Simulation summary

HSE06+D3 gives HgWSe₂ [P6̄m2] a formation energy of -0.44 eV per atom.
r²SCAN predicts that LiSrO [P4/nmm] has a formation energy of -1.96 eV per atom.
In the lab, KH (rock-salt, Fm-3m) shows a formation enthalpy of -14.5 kcal/mol (298 K). r²SCAN predicts that KH [Cmcm] has a formation energy of -0.24 eV per atom.
r2SCAN+U predicts that melanotekite (Pb₂Fe₂Si₂O₉) has a formation energy of -2.21 eV per atom.